r²SCAN predicts that As2Ca4Ga2S3 (R3m) has a net spin moment of 0.0 μB per atom.
r²SCAN gives Bi2H2INa (P-3m1) a net spin moment of 0.0 μB per atom.
r2SCAN+D4 gives Hg2O2·H2O (P21) a net spin moment of 0.0 μB per atom.
r²SCAN gives the strontium silver rhenium oxide Sr2AgReO6 (P2_1/c) a net spin moment of 0.0 μB per atom.
GGA-PBE gives ThSbTe (Immm) a net spin moment of 0.0 μB per atom.
r²SCAN gives ScCuAu (Cmcm) a net spin moment of 0.0 μB per atom.
r²SCAN gives SrPd2Ga intermetallic (P6_3/mmc) a net spin moment of 0.0 μB per atom.
r²SCAN gives Li4Pt3Bi3 intermetallic (Imm2) a net spin moment of 0.0 μB per atom.
r2SCAN+rVV10 gives the potassium strontium tantalum oxide KSrTa2O6 (P4/mmm) a net spin moment of 0.0 μB per atom.
r²SCAN predicts that the yttrium tin telluride YSn3Te4 (Pm-3m) has a net spin moment of 0.0 μB per atom.
r²SCAN predicts that the thorium uranium boride ThUB24 (P4/mmm) has a net spin moment of 0.0 μB per atom.
GGA-PBE predicts that CuZnTeI (R3m) has a net spin moment of 0.0 μB per atom.
r²SCAN gives LaLuZn2 intermetallic (P4/mmm) (remark: the magnetic order is undecided) a net spin moment of 0.1 μB per atom.
r²SCAN gives GaH6O6P3 (R-3) a net spin moment of 0.0 μB per atom.
GGA-PBEsol gives ScRh4Ir intermetallic (C2/m) a net spin moment of 0.0 μB per atom.
r2SCAN+rVV10 gives the cadmium tin selenide Cd3SnSe5 (P1) a net spin moment of 0.0 μB per atom.